Calculated properties

r²SCAN+U+rVV10 predicts that MgFe$_{2}$Br$_{6}$ in Pnnm has a density of 4.53 g cm⁻³ and an energy relative to competing phases of 51 meV per atom.